compound & system & method & remark & result \\
\hline
a-SiO$_{2}$ terminated by OH at an areal density of 4.1 nm⁻² & band of the bend of OH bonded to Si (the highest in wavenumber of 3 such; one mode per cell) at the reacting site before the step O-H* + Hf(NEtMe)4 → O-Hf(NEtMe)3* + HNEtMe, 1.5 nm² cell & rev-vdW-DF2 & not checked against measurements; one small patch, and a learned potential made the glass & surface-normal component of the infrared intensity per cell 22 km/mol \\
β-phase Si$_{3}$N$_{4}$ (0001) surface with areal densities of 6.0 NH$_{2}$/nm² and 6.0 NH/nm² & band of the scissor of NH2 bonded to Si (one mode per cell) at the reacting site after the step N-H* + HfCl4 → N-HfCl3* + HCl, 1.5 nm² cell & DFT (PBEsol) & not checked against measurements; the product may have lower forms; rough, from few k-points & IR band intensity per simulation cell (sum over both field directions parallel to the surface) 16 km/mol \\
otherwise H-covered Si(110) & band of the Ge-H stretch of GeH3 bonded to Ge (mixed with the Si-H stretch of SiH bonded to three Si; 2 modes per cell) at the reacting site after the step Ge2H6(g) → GeH3* + GeH3* (at two bonded surface atoms (bare Ge and bare Ge)), 1.3 nm² cell & rev-vdW-DF2 & not checked against measurements; the product may have lower forms & surface-normal component of the infrared intensity per cell 7.2 km/mol \\
amorphous InGaZnO4 with 6.9 OH per nm² & band of the symmetric C-H stretch of CH3 bonded to C (3 modes per cell) at the reacting site before the step O-SiH2(NHtBu)* + H2O → O-SiH2(OH)* + tBuNH2 (earlier: SiH2(NHtBu)2 binds at O-H and loses NHtBu as tBuNH2), 1.2 nm² cell & rev-vdW-DF2 & not checked against measurements; one small patch, and a learned potential made the glass & surface-normal component of the infrared intensity per cell 9.2 km/mol \\